Calculated properties

crystal & space group & system & theory & remark & surface energy [J/m2] \\
\hline
TaW2 & Fmmm & (100) surface, 6.4 Å film & EAM (force field) & - & 2.75 \\
B20 CoSi & P213 & (001) surface, 4.4 Å film & DFT (PBEsol) & - & 2.21 \\
ThCr2Si2-type YIr2Si2 & - & (100) surface plane, 12.0 Å film & r2SCAN meta-GGA & - & 2.25 \\
silver indium sulfide & R-3m & (11-20) surface plane, 3.8 Å film & PET-OMat-S (machine-learned potential) & - & 0.05 \\
Ru-Co-Ni compound Ru2CoNi & Pmmm & (110) surface plane, 6.3 Å film & DFT (PBE) & doubtful: it includes the strain energy of another functional's geometry & 2.05 \\
bismuth selenochloride & Pnma & (010) surface plane, 8.3 Å film & PBEsol+D3(BJ) & doubtful: it includes the strain energy of another functional's geometry & 0.56 \\
ordered InP0.6Sb0.4 & R3m & (11-20) surface plane, 6.5 Å film & r²SCAN+D4 & - & 0.63 \\
Li4Mg & C2/m & (100) surface, 6.8 Å film & WC & doubtful: it includes the strain energy of another functional's geometry & 0.58 \\